Simulation summary

When ScZr4In (space group Cmmm) is calculated with vdW-DF3-opt2, the calculated bandgap is 0.0 eV.

We ran LDA on BiInSe2Te (space group R-3m) and found that its calculated bandgap is 0.4 eV.

When MgBeMn2Te4 (space group R3m) is calculated with HSE06 (remark: not the ground state), the calculated bandgap is 1.8 eV.

When CsLiZrF6 (space group P312) (+3% (0001) biaxial strain, out-of-plane dimension fixed) is calculated with evGW0@r2SCAN, the calculated bandgap is 11.1 eV.

When Sr6SnSiNF (space group F-43m) is calculated with r2SCAN+SOC, the calculated bandgap is 0.2 eV.

We ran LDA on TiSeS4 (space group P2/m) (on the lattice of ZrSeS4) and found that its calculated bandgap is 0.4 eV.

We ran OFR2 on CoV (space group Pm-3m) (+0.5% uniaxial deformation along [110]) and found that its calculated bandgap is 0.0 eV.

When ordered Zn0.6Hg0.4S0.8Te0.2 (space group Imm2) ((001) biaxial strain, ε = -0.8%) is calculated with mBEEF, the calculated bandgap is 0.2 eV.

When BiAs3Se6 (space group P21/m) ((001) biaxial strain, ε = +1.5%) is calculated with B3LYP, the calculated bandgap is 1.5 eV.

When CaMg3Hf4Co6 (space group Pm) is calculated with HSE06, the calculated bandgap is 0.0 eV.

When antifluorite dimagnesium germanide is calculated with HSE06@PBE, the calculated bandgap is 0.5 eV. In experiments on Mg2Ge (Fm-3m), the band gap is 0.57 eV.

We ran r2SCAN on Ba2BiPO2Te3 (space group Cm) and found that its calculated bandgap is 1.0 eV.